Computed values

MnFe4Ni5 (P4/m), (110) surface, 11.7 Å film
functional: r²SCAN+rVV10
remark: doubtful: it includes the strain energy of another functional's geometry
surface energy: 2.94 J/m2

Rb2AgTaS4 (Fddd), (010) surface, 13.5 Å film
functional: r²SCAN+SOC
remark: doubtful: it includes the strain energy of another functional's geometry
surface energy: 0.22 J/m2